Task: estimate the r2SCAN+rVV10 result for Gd in place of Hf paired with a vacancy of O at the 180° domain wall on (010) in polar orthorhombic (Pca21) HfO2 (with the tetragonal pattern kept and the polar layers in register, charge +1, defect at (0, 0, 0) and (0.25, -0.25, 0.25) of the non-polar parent's cell, 3-fold O site, one defect per 53 Å² of wall) (remark: the defect changes its form as the wall passes).
Answer: shortest bond length of Gd in the energetically favoured domain 2.14 angstrom and Bader atomic charge of Gd in the domain where it is most stable 2.17 e

Task: estimate the r2SCAN+rVV10 result for Gd(Hf) substitutional point defect at the 180° domain wall with (010) wall plane in FE orthorhombic Pca2_1 Hf0.5Zr0.5O2 (Pbca-like wall with tetragonal mode reversed and polar layers in registry, layered cation order along c, q = -1, defect at (0, 0, 0) in the nonpolar parent cell, one defect per 53 Å² of wall).
Answer: minimum Gd bond length at the lowest-energy domain-wall site 2.19 angstrom, net Bader charge of Gd at its preferred position at the wall 2.20 e, shortest bond length of Gd in the energetically favoured domain 2.18 angstrom and Bader atomic charge of Gd in the domain where it is most stable 2.20 e